Computed values

| Compound | Symmetry | System | Functional | Result |
|---|---|---|---|---|
| Pt4SnSr | F-43m | - | AM05 | density of electronic states g(E) within roughly 0.2 eV on either side of the Fermi level 0.569 states/eV per atom |
| C3Ta2TiV | R3m | - | r2SCAN | density of electronic states g(E) within roughly 0.2 eV on either side of the Fermi level 0.629 states/eV per atom |
| BaCdPd2 | Pmmn | - | PBEsol | density of electronic states g(E) within roughly 0.2 eV on either side of the Fermi level 0.391 states/eV per atom; Voigt–Reuss–Hill shear modulus 18.72 GPa; Young's modulus E in the Hill approximation 49.20 GPa; Voigt-Reuss-Hill Poisson ratio ν_VRH 0.314; polycrystalline longitudinal sound velocity 2.977 km s⁻¹; polycrystalline transverse sound velocity 1.549 km s⁻¹ |
| AlMg2Ni2 | Immm | +2.25% shear strain between [001] and [100] | LDA | density of electronic states g(E) within roughly 0.2 eV on either side of the Fermi level 0.436 states/eV per atom |